* C2HfTa in P4/mmm, no. 123: GGA-PBEsol formation energy from the elements -0.85 eV per atom
* LaO6Sc2Y in R32, no. 155: BLYP (remark: doubtful: it includes the strain energy of another functional's geometry) formation energy from the elements -3.70 eV per atom